Computed values

Ru(0001) (clean surface), reaction Ru(tmm)(CO)3 → Ru(tmm)(CO)2* + CO* (Ru(tmm)(CO)3 = tricarbonyl(trimethylenemethane)ruthenium) at a full inhibitor layer of octylphosphonic acid (bound by OctPO3H2 → PC8H18O3* + ½ H2; 5.7 per nm²), less one molecule per cell,, lateral cell area 1.57 nm², under 10 Pa of gas / transition-state theory on r2SCAN+rVV10 (remark: not checked against measurements; from a constrained structure, not a true saddle; the inhibitors move aside, over an unknown barrier; the reference layer relaxed to a lower form; with estimated vibrations) / log10 of the prefactor of the reaction from the adsorbed state in s⁻¹ (250 °C) 12.5 / log10 of the rate constant of the reaction from the adsorbed state in s⁻¹ (250 °C) -31.7
W(110) (clean surface), reaction [C2H5O]* + HfCl4 → Cl* + [C2H5O]HfCl3 at a full inhibitor layer of (3-aminopropyl)triethoxysilane (bound by APTES → SiC7H18NO2* + C2H5O*; 1.3 per nm²), lateral cell area 1.48 nm², under 10 Pa of gas / transition-state theory on r2SCAN+rVV10 (remark: not checked against measurements; the reference layer relaxed to a lower form; with estimated vibrations) / log10 of the prefactor of the reaction from the adsorbed state in s⁻¹ (250 °C) 11.3 / log10 of the rate constant of the reaction from the adsorbed state in s⁻¹ (250 °C) 2.9
Co(0001) (clean surface), reaction CoCp2 → Co(C5H5)* + C5H5* (CoCp2 = bis(cyclopentadienyl)cobalt) at a full inhibitor layer of butanethiol (bound by BuSH → C4H9S* + ½ H2; 6.1 per nm²), lateral cell area 1.47 nm², under 10 Pa of gas / transition-state theory on r2SCAN+rVV10 (remark: not checked against measurements; a surface atom is drawn up, over an unknown barrier; from a constrained structure, not a true saddle; with estimated vibrations) / log10 of the prefactor of the reaction from the adsorbed state in s⁻¹ (250 °C) 11.2 / log10 of the rate constant of the reaction from the adsorbed state in s⁻¹ (250 °C) -29.6
bare TiN(100) surface, reaction [C4H4N]* + Mo(CO)6 → [C4H4N]Mo(CO)5* + CO at a full inhibitor layer of pyrrole (bound by pyrrole → C4H4N* + ½ H2; 3.9 per nm²), less one molecule per cell,, lateral cell area 1.78 nm², under 10 Pa of gas / transition-state theory on r2SCAN+rVV10 (remark: not checked against measurements; from a constrained structure, not a true saddle; with estimated vibrations) / log10 of the prefactor of the reaction from the adsorbed state in s⁻¹ (250 °C) 13.1